Computed values

Compound & Space group & System & Theory & Remark & Result \\
\hline
tetragonal VSb$_{2}$ & #140 & - & r2SCAN & - & lowest optical phonon at the zone centre (negative if imaginary) 107.5 cm⁻¹ \\
hexagonal NbNi$_{6}$Ge & #187 & - & r2SCAN & - & phonon-limited resistivity at 300 K 20 μΩ cm \\
HgZn4STe4 & R3m & +1% uniaxial strain along [1-100], other dimensions held & r2SCAN & - & energy relative to the unstrained cell 0.698 meV/atom; uniaxial stress, positive in tension 0.784 GPa \\
hcp Ir & P63/mmc & - & revTPSS & - & density of states within about 0.4 eV of the Fermi level 1.230 states/eV per atom \\
rhombohedral Ga$_{2}$Al$_{2}$AsSb$_{3}$ & #160 & - & PBEsol & - & bulk modulus 55 GPa \\
PtAl3 & P21/m & - & OFR2 & - & volume 15 Å³ per atom \\
cubic Ba$_{2}$RuGaO$_{6}$ & #225 & - & r2SCAN & not the ground state & volume 13 Å³ per atom \\
rhombohedral Cs$_{4}$SSe & #166 & - & PET-OMAD-S+D3(BJ) (machine-learned potential) & without LO-TO splitting & highest zone-center phonon 157 cm⁻¹ \\